{"formula": "amorphous InGaZnO4 surface at a coverage of 6.9 OH per nm²", "case": "N atom (in C6H18N3Ti; bonded to 2 C and Ti; one of 2 alike) of the adsorbed product of the step O-H* + Ti(NMe2)4 → O-Ti(NMe2)3* + HNMe2, coverage 0.86 per nm²", "xc": "r2SCAN ΔSCF on r2SCAN+rVV10 geometries", "remark": "its lab check passed, but had no case like this; one small patch, and a learned potential made the glass; the surface is metastable, as it has a lower form; the product may have lower forms", "N 1s core-electron binding energy (CEBE) from the adsorbate-free substrate's vacuum level on a scale anchored to one measured line [eV]": 402.10}
{"formula": "structurally rearranged fluorine-bearing amorphous SiO2 that has adsorbed 5.5 HF molecules per square nanometer", "case": "removal of one surface atom as H2O(g), 1.45 nm² cell", "xc": "RPBE//r2SCAN+rVV10", "remark": "not checked against measurements; a rebuilt layer, which a real surface needn't reach; an upper bound; one patch of a glass that a learned potential made", "removal energy at the easiest site found, with any ligands taken from the surface [eV]": 0.35}